We ran r2SCAN meta-GGA on tetragonal CoRh4Ga5 [P4/mmm, no. 123] and found that its plasma frequency is 4.28 eV, its rms Fermi velocity is 5.98 ×10⁵ m/s, its resistivity times mean free path is 18.0 ×10⁻¹⁶ Ω m², its lowest plasma frequency is 3.34 eV, its highest plasma frequency is 4.68 eV and its resistivity times mean free path along best axis is 15.0 ×10⁻¹⁶ Ω m².
When trigonal Zr2Te2Se [P-3m1, no. 164] is calculated with r²SCAN+rVV10, the plasma frequency is 3.03 eV, the rms Fermi velocity is 5.28 ×10⁵ m/s, the resistivity times mean free path is 30.2 ×10⁻¹⁶ Ω m², the lowest plasma frequency is 1.16 eV, the highest plasma frequency is 3.61 eV and the resistivity times mean free path along best axis is 21.6 ×10⁻¹⁶ Ω m².